Computed values

Formula & Space group & Case & Method & Remark & Result \\
\hline
La$_2$ZrNbGe$_2$ & Immm & - & PET-OMat-S (machine-learned potential) & without LO-TO splitting & highest zone-center phonon frequency 204 cm-1 \\
Zr$_2$TiHfO$_8$ & Imm2 & - & PBEsol0 & - & calculated smallest direct gap 5.084 eV \\
Lu$_2$N & R-3m & - & rVV10 & - & lowest optical phonon at the zone centre (negative if imaginary) 34.34 cm⁻¹ \\
Mg$_3$HfZr$_2$Ir$_3$Al$_3$ & Imm2 & - & GW (G0W0 from HSE06) & - & calculated band gap 1.62 eV \\
Fr$_2$AgBiBr$_6$ & Fm-3m & - & GAM & - & hole mass (harmonic mean over directions) 0.455 m_e \\
La2O2Te & I4/mmm & - & DFT-r2SCAN & - & bulk modulus 73 GPa \\
Cs$_2$LiIrO$_6$ & Fm-3m & - & DFT-HSE06 & - & formation energy -0.75 eV/atom \\
Ca$_2$PdO$_4$ & Cmmm & - & DFT (LDA) & - & volume 13.6 Å³/atom \\
Ca2Pt3Au3Al4 & Cmmm & - & DFT-HSE06 & - & volume 18.5 Å³/atom \\
Nb$_4$N$_5$ & I4/m & +0.75% uniaxial deformation along [100] & MACE-MPA-0 (machine-learned potential) & - & energy relative to the unstrained cell 0.487 meV/atom; uniaxial stress, positive in tension 1.858 GPa \\
InAl$_2$NP$_2$ & Imm2 & - & DFT-PBEsol & - & mean electron effective mass 0.16 m_e \\
Mg4RhNi & I422 & - & DFT-r2SCAN & - & phonon-limited resistivity at 300 K 7.8 μΩ cm \\